Relaxed structures from a DFT study of dicobalt hexacarbonyl tert-butylacetylene adsorbed on fluorinated rutile TiO2(110), with 5.2 terminal F and 5.2 bridging F per nm²

They can include metastable forms and reference structures, such as a clean host or a free molecule. Learned potentials proposed many of the starting structures, and made any amorphous part.

A slab (C12Co2F16H26O102Ti48), relaxed in r2SCAN+rVV10 with the first 72 atoms held:
206
Lattice="13.4659 0 0 -6.2412 11.3637 0 0 0 35" pbc="T T F"
H 0.753 0.41 5
H 3.339 1.83 5
H 5.926 3.251 5
H 8.512 4.671 5
H -2.368 6.092 5
H 0.219 7.512 5
H 2.805 8.933 5
H 5.391 10.353 5
H 6.344 0.696 5.433
O 2.668 1.247 5.391
H 8.93 2.116 5.433
O 5.254 2.667 5.391
H 11.517 3.537 5.433
O 7.84 4.088 5.391
H 0.637 4.957 5.433
O 10.427 5.508 5.391
H 3.223 6.378 5.433
O -0.453 6.929 5.391
H 5.81 7.798 5.433
O 2.134 8.349 5.391
H 8.396 9.219 5.433
O 4.72 9.77 5.391
H -2.483 10.639 5.433
O 7.306 11.19 5.391
O 6.733 0 6.001
O 9.319 1.421 6.001
O -1.56 2.841 6.001
O 1.026 4.261 6.001
O 3.612 5.682 6.001
O 6.199 7.102 6.001
O -4.681 8.523 6.001
O -2.095 9.943 6.001
Ti 0 0 7.27
O 11.562 0.402 7.27
Ti 8.026 0.71 7.27
O 4.49 1.019 7.27
Ti 2.586 1.42 7.27
O 0.682 1.822 7.27
Ti 10.612 2.131 7.27
O 7.077 2.439 7.27
Ti 5.173 2.841 7.27
O 3.269 3.243 7.27
Ti -0.267 3.551 7.27
O 9.663 3.86 7.27
Ti 7.759 4.261 7.27
O 5.855 4.663 7.27
Ti 2.319 4.972 7.27
O -1.217 5.28 7.27
Ti -3.121 5.682 7.27
O 8.441 6.084 7.27
Ti 4.905 6.392 7.27
O 1.37 6.7 7.27
Ti -0.534 7.102 7.27
O -2.438 7.504 7.27
Ti 7.492 7.813 7.27
O 3.956 8.121 7.27
Ti 2.052 8.523 7.27
O 0.148 8.925 7.27
Ti -3.388 9.233 7.27
O 6.542 9.541 7.27
Ti 4.638 9.943 7.27
O 2.735 10.345 7.27
Ti -0.801 10.654 7.27
O -4.337 10.962 7.27
O 6.733 0 8.538
O 9.319 1.421 8.538
O -1.56 2.841 8.538
O 1.026 4.261 8.538
O 3.612 5.682 8.538
O 6.199 7.102 8.538
O -4.681 8.523 8.538
O -2.095 9.943 8.538
O 2.608 1.409 9.289
O 5.193 2.828 9.292
O 7.78 4.249 9.292
O -3.1 5.67 9.291
O -0.513 7.09 9.29
O 2.073 8.511 9.291
O 4.659 9.931 9.291
O -6.219 11.351 9.29
O 4.849 0.375 10.549
O 11.226 1.02 10.534
Ti 9.322 1.403 10.483
O 0.346 2.44 10.533
Ti 11.907 2.824 10.481
O 10.02 3.214 10.548
O 2.935 3.862 10.533
Ti 1.028 4.244 10.475
O -0.859 4.635 10.546
O 5.521 5.282 10.532
Ti 3.618 5.667 10.476
O 1.729 6.056 10.547
O 8.107 6.703 10.535
Ti 6.204 7.087 10.482
O 4.316 7.477 10.546
O -2.773 8.123 10.535
Ti 8.789 8.507 10.482
O 6.902 8.897 10.548
O -0.186 9.544 10.535
Ti -2.09 9.927 10.483
O -3.977 10.318 10.549
O 2.399 10.964 10.536
Ti 0.495 11.348 10.485
Ti 1.25 0.666 10.573
O 7.435 1.795 10.55
Ti 3.848 2.094 10.555
Ti 6.441 3.517 10.576
Ti 9.024 4.935 10.577
Ti -1.86 6.353 10.575
Ti 0.727 7.773 10.572
Ti 3.311 9.193 10.577
Ti 5.892 10.61 10.579
O 2.602 1.413 11.83
O 5.189 2.832 11.833
O 7.773 4.252 11.833
O -3.105 5.67 11.832
O -0.519 7.093 11.832
O 2.068 8.512 11.833
O 4.653 9.933 11.834
O -6.226 11.352 11.831
O 9.337 1.398 12.528
O 11.913 2.819 12.523
O 1.038 4.239 12.51
O 3.639 5.67 12.514
O 6.219 7.085 12.525
O -4.661 8.502 12.524
O -2.072 9.923 12.527
O 0.509 11.343 12.529
Ti 8.074 0.629 13.711
Ti 10.659 2.046 13.715
Ti -0.221 3.459 13.696
Ti 2.365 4.903 13.663
Ti 4.964 6.314 13.708
Ti 7.548 7.733 13.708
Ti -3.335 9.154 13.706
Ti -0.746 10.565 13.718
O 11.564 0.413 13.794
O 4.521 0.976 13.807
O 0.678 1.834 13.771
O 7.109 2.396 13.809
O 3.269 3.259 13.784
O 9.692 3.813 13.815
O 5.855 4.678 13.782
O -1.183 5.234 13.801
O 8.448 6.097 13.789
O 1.405 6.651 13.792
O -2.433 7.515 13.793
O 3.991 8.075 13.809
O 0.152 8.936 13.797
O 6.577 9.497 13.812
O 2.734 10.353 13.798
O -4.304 10.915 13.797
Ti 2.635 1.349 13.855
Ti 5.216 2.773 13.871
Ti 7.804 4.193 13.903
Ti -3.075 5.612 13.905
Ti -0.493 7.027 13.891
Ti 2.101 8.453 13.9
Ti 4.684 9.874 13.911
Ti -6.196 11.292 13.904
F 9.335 1.4 15.03
F -1.536 2.825 15.027
F 1.053 4.242 15.006
F 3.621 5.656 15.019
F 6.223 7.076 15.027
F -4.66 8.506 15.026
F -2.081 9.926 15.03
F 0.507 11.348 15.031
F 2.552 1.443 15.637
F 0.014 0.029 15.666
F 5.166 2.874 15.652
F 7.738 4.297 15.665
F -3.106 5.688 15.668
F -0.517 7.093 15.66
F 2.057 8.501 15.667
F 4.641 9.956 15.669
H 3.011 3.608 16.445
H -0.053 4.591 16.993
H 1.404 6.624 17.427
O 4.688 0.54 17.518
C 2.935 3.799 17.499
O 4.574 7.133 17.451
C 4.415 6.14 17.984
C 4.059 1.308 18.069
C -0.204 4.444 18.061
H -0.34 3.38 18.255
H -1.123 4.96 18.343
O 6.749 3.31 18.371
C 5.752 3.835 18.524
C 2.234 4.328 18.483
C 1.148 6.509 18.481
H 0.206 7.033 18.651
Co 4.157 4.602 18.815
C 0.969 5.027 18.863
O 0.597 0.934 18.957
C 1.544 1.565 18.955
Co 3.049 2.503 18.975
H 1.923 6.981 19.088
C 0.695 4.906 20.362
C 4.263 5.188 20.501
H 0.541 3.864 20.649
H -0.206 5.465 20.616
C 3.563 2.274 20.661
H 1.522 5.306 20.95
O 4.332 5.575 21.572
O 3.923 2.115 21.733

A slab (F16H16O96Ti48), relaxed in r2SCAN+rVV10 with the first 72 atoms held:
176
Lattice="13.4659 0 0 -6.2412 11.3637 0 0 0 28" pbc="T T F"
H 0.753 0.41 5
H 3.339 1.83 5
H 5.926 3.251 5
H 8.512 4.671 5
H -2.368 6.092 5
H 0.219 7.512 5
H 2.805 8.933 5
H 5.391 10.353 5
H 6.344 0.696 5.433
O 2.668 1.247 5.391
H 8.93 2.116 5.433
O 5.254 2.667 5.391
H 11.517 3.537 5.433
O 7.84 4.088 5.391
H 0.637 4.957 5.433
O 10.427 5.508 5.391
H 3.223 6.378 5.433
O -0.453 6.929 5.391
H 5.81 7.798 5.433
O 2.134 8.349 5.391
H 8.396 9.219 5.433
O 4.72 9.77 5.391
H -2.483 10.639 5.433
O 7.306 11.19 5.391
O 6.733 0 6.001
O 9.319 1.421 6.001
O -1.56 2.841 6.001
O 1.026 4.261 6.001
O 3.612 5.682 6.001
O 6.199 7.102 6.001
O -4.681 8.523 6.001
O -2.095 9.943 6.001
Ti 0 0 7.27
O 11.562 0.402 7.27
Ti 8.026 0.71 7.27
O 4.49 1.019 7.27
Ti 2.586 1.42 7.27
O 0.682 1.822 7.27
Ti 10.612 2.131 7.27
O 7.077 2.439 7.27
Ti 5.173 2.841 7.27
O 3.269 3.243 7.27
Ti -0.267 3.551 7.27
O 9.663 3.86 7.27
Ti 7.759 4.261 7.27
O 5.855 4.663 7.27
Ti 2.319 4.972 7.27
O -1.217 5.28 7.27
Ti -3.121 5.682 7.27
O 8.441 6.084 7.27
Ti 4.905 6.392 7.27
O 1.37 6.7 7.27
Ti -0.534 7.102 7.27
O -2.438 7.504 7.27
Ti 7.492 7.813 7.27
O 3.956 8.121 7.27
Ti 2.052 8.523 7.27
O 0.148 8.925 7.27
Ti -3.388 9.233 7.27
O 6.542 9.541 7.27
Ti 4.638 9.943 7.27
O 2.735 10.345 7.27
Ti -0.801 10.654 7.27
O -4.337 10.962 7.27
O 6.733 0 8.538
O 9.319 1.421 8.538
O -1.56 2.841 8.538
O 1.026 4.261 8.538
O 3.612 5.682 8.538
O 6.199 7.102 8.538
O -4.681 8.523 8.538
O -2.095 9.943 8.538
O 2.604 1.406 9.28
O 5.192 2.826 9.28
O 7.778 4.247 9.28
O -3.102 5.667 9.28
O -0.515 7.088 9.28
O 2.071 8.509 9.28
O 4.658 9.929 9.281
O -6.223 11.349 9.281
O 4.856 0.376 10.544
O 11.232 1.024 10.529
Ti 9.343 1.416 10.499
O 7.442 1.796 10.544
O 0.353 2.445 10.529
Ti -1.537 2.835 10.499
O 10.029 3.217 10.544
O 2.94 3.865 10.529
Ti 1.049 4.256 10.498
O -0.851 4.638 10.544
O 5.526 5.286 10.529
Ti 3.636 5.676 10.499
O 1.735 6.058 10.544
O 8.112 6.706 10.53
Ti 6.222 7.097 10.498
O 4.322 7.479 10.543
O -2.768 8.126 10.529
Ti -4.657 8.518 10.499
O 6.908 8.899 10.543
O -0.181 9.547 10.529
Ti -2.071 9.938 10.498
O -3.972 10.319 10.544
O 2.405 10.967 10.529
Ti 0.515 11.358 10.499
Ti 1.366 0.729 10.574
Ti 3.952 2.149 10.573
Ti 6.538 3.57 10.572
Ti 9.124 4.992 10.572
Ti -1.755 6.411 10.573
Ti 0.831 7.831 10.572
Ti 3.417 9.252 10.574
Ti 6.004 10.672 10.57
O 2.605 1.412 11.82
O 5.192 2.833 11.82
O 7.778 4.253 11.82
O -3.101 5.674 11.82
O -0.515 7.095 11.82
O 2.072 8.515 11.821
O 4.657 9.935 11.822
O -6.222 11.356 11.822
O 9.342 1.401 12.522
O -1.537 2.822 12.521
O 1.049 4.243 12.521
O 3.634 5.663 12.521
O 6.22 7.084 12.522
O -4.658 8.505 12.522
O -2.072 9.924 12.521
O 0.514 11.344 12.522
Ti 8.087 0.623 13.713
Ti 10.674 2.042 13.713
Ti -0.206 3.464 13.713
Ti 2.378 4.887 13.713
Ti 4.966 6.305 13.713
Ti 7.553 7.725 13.712
Ti -3.328 9.148 13.713
Ti -0.742 10.568 13.713
O 11.567 0.415 13.779
O 4.528 0.973 13.798
O 0.689 1.836 13.779
O 7.114 2.394 13.798
O 3.274 3.256 13.779
O 9.701 3.815 13.799
O 5.859 4.676 13.777
O -1.179 5.235 13.798
O 8.446 6.097 13.775
O 1.408 6.655 13.797
O -2.432 7.518 13.78
O 3.993 8.075 13.8
O 0.153 8.938 13.78
O 6.581 9.496 13.8
O 2.739 10.358 13.778
O -4.298 10.917 13.798
Ti 2.642 1.349 13.904
Ti 5.227 2.768 13.902
Ti 7.815 4.186 13.901
Ti -3.065 5.608 13.902
Ti -0.481 7.03 13.904
Ti 2.106 8.45 13.903
Ti 4.694 9.867 13.9
Ti -6.185 11.289 13.9
F 9.341 1.402 15.02
F -1.538 2.823 15.02
F 1.047 4.244 15.02
F 3.635 5.663 15.02
F 6.222 7.082 15.019
F -4.659 8.504 15.019
F -2.073 9.926 15.02
F 0.514 11.346 15.02
F 0.003 0.022 15.652
F 2.589 1.438 15.656
F 5.176 2.859 15.654
F 7.759 4.284 15.652
F -3.121 5.701 15.653
F -0.529 7.118 15.656
F 2.054 8.54 15.655
F 4.638 9.965 15.652
